DFT results

DFT-PBEsol predicts that IrRhZnAl (space group F-43m, no. 216) has an elastic constant C44 of 130.5 GPa, a Poisson's ratio (Hill average) of 0.286, a longitudinal speed of sound in a polycrystal of 5.588 km/s, a transverse speed of sound in a polycrystal of 3.059 km/s and an elastic Debye temperature of 429.1 K.

DFT-PBEsol predicts that Ag2TlAlS4 (space group I-4) has an elastic constant C44 of 22.85 GPa, a Poisson's ratio (Hill average) of 0.379, a longitudinal speed of sound in a polycrystal of 4.078 km/s, a transverse speed of sound in a polycrystal of 1.803 km/s and an elastic Debye temperature of 213.9 K.

MACE-MPA-0+D3(BJ) (machine-learned potential) predicts that SrTl2O2 (space group R-3m) has an elastic constant C44 of 3.14 GPa and a Poisson's ratio (Hill average) of 0.315.

SevenNet-0 (machine-learned potential) gives Pt$_{4}$Si (space group P4/nmm, no. 129) an elastic constant C44 of 50.06 GPa, a Poisson's ratio (Hill average) of 0.406, a longitudinal speed of sound in a polycrystal of 4.115 km/s, a transverse speed of sound in a polycrystal of 1.634 km/s and an elastic Debye temperature of 219.9 K.